First-principles data

| compound | system | method | remark | mean static electronic polarisability [Å^3] |
|---|---|---|---|---|
| gaseous Pd(OH)(hfac) | name: (hexafluoroacetylacetonato)(hydroxo)palladium | ωB97M-V without VV10//ωB97X-D3(BJ) | not checked against measurements | 16.8 |
| gaseous PdCl2(tmeda) | name: dichloro(tetramethylethylenediamine)palladium | ωB97M-V without VV10//ωB97X-D3(BJ) | not checked against measurements | 23.1 |
| gaseous NbCl4(OtBu) | name: (tert-butoxo)tetrachloroniobium | ωB97M-V without VV10//ωB97X-D3(BJ) | not checked against measurements | 23.6 |